crystal  system  method  remark  energy relative to the antipolar Pbca film [meV per formula unit]
ZrO₂ in the tetragonal P42/nmc structure with Ca replacing 6.25% of the cations, charge-balanced by vacancies on 3.12% of the O sites  epitaxial constraint: polar phase (111), biaxial strain -2%, orientation of lowest energy for this phase, 1 SQS, Zr₃₀Ca₂O₆₂  DFT-r2SCAN  the same calculation in r2SCAN+rVV10 missed its lab check; the tetragonal cell is distorted, and is tetragonal only on average  -25.2